DFT results

compound; space group; case; functional; remark; result
TaMo; R-3m; -; WC; -; density of states N(E) averaged over approximately EF ± 0.2 eV 0.911 states/eV per atom
IrAsI; -; sheet; WC; -; density of states N(E) averaged over approximately EF ± 0.2 eV 0.821 states/eV per atom
AlBAsSb; R3m; -; DFT (LDA); -; "density of states N(E) averaged over approximately EF ± 0.2 eV 0.342 states/eV per atom; mean Fermi velocity ⟨vF⟩ 9.001 10⁵ m/s"
TiWGe; P-62m; -; DFT-r2SCAN; -; density of states N(E) averaged over approximately EF ± 0.2 eV 0.766 states/eV per atom
Pd2Pt2GeSi3; Pm, no. 6; (001) biaxial strain, ε = +2%; DFT-PBEsol; -; "density of states N(E) averaged over approximately EF ± 0.2 eV 0.233 states/eV per atom; strain-induced change in total energy 8.514 meV/atom; mean biaxial stress (tension positive) 4.513 GPa"
Ni3PtCo3Fe; P-4m2, no. 115; -; TPSS; -; "density of states N(E) averaged over approximately EF ± 0.2 eV 1.043 states/eV per atom; spin polarization near EF -64.12 %; largest on-site spin moment 2.687 μ_B"
GeInSbSe4; I-4m2, no. 119; -; rev-vdW-DF2; doubtful; density of states N(E) averaged over approximately EF ± 0.2 eV 0.172 states/eV per atom
AuPdTi2; Pmm2, no. 25; -; PBE+SOC; -; "density of states N(E) averaged over approximately EF ± 0.2 eV 1.143 states/eV per atom; mean Fermi velocity ⟨vF⟩ 2.579 10⁵ m/s"
Al6Ta2Nb; C222, no. 21; -; rSCAN; -; density of states N(E) averaged over approximately EF ± 0.2 eV 0.644 states/eV per atom
TiVSi2; Cmmm, no. 65; -; DFT (LDA); -; "density of states N(E) averaged over approximately EF ± 0.2 eV 0.630 states/eV per atom; mean Fermi velocity ⟨vF⟩ 3.288 10⁵ m/s"
Bi2Na3; C2/c, no. 15; -1.2% [100] uniaxial strain; DFT-PBE; doubtful; density of states N(E) averaged over approximately EF ± 0.2 eV 0.291 states/eV per atom
Sn2Mn3V3; Pm, no. 6; P = 7.5 GPa; AM05; -; "density of states N(E) averaged over approximately EF ± 0.2 eV 0.878 states/eV per atom; spin polarization near EF 3.75 %; largest on-site spin moment 1.378 μ_B"
ordered Cd0.25Zn0.75; Pmm2, no. 25; +0.8% [010] uniaxial strain; DFT-PBEsol; doubtful: it relaxed to a cell whose proportions differ from the given one's by over 8%; "density of states N(E) averaged over approximately EF ± 0.2 eV 0.225 states/eV per atom; mean Fermi velocity ⟨vF⟩ 9.841 10⁵ m/s; strain-induced change in total energy 0.053 meV/atom; uniaxial stress σ (positive in tension) 0.112 GPa"
hcp iridium; P6_3/mmc, no. 194; -; PBEsol+SOC; -; "density of states N(E) averaged over approximately EF ± 0.2 eV 1.167 states/eV per atom; mean Fermi velocity ⟨vF⟩ 4.987 10⁵ m/s"
ordered Si0.5Ge0.3Sn0.2; R3m, no. 160; (0001) biaxial strain, ε = +0.75%; DFT-PBE; -; "density of states N(E) averaged over approximately EF ± 0.2 eV 0.053 states/eV per atom; strain-induced change in total energy 1.134 meV/atom; mean biaxial stress (tension positive) 1.082 GPa"
TlCu2Te2; I4/mmm, no. 139; -; LAK; -; density of states N(E) averaged over approximately EF ± 0.2 eV 0.355 states/eV per atom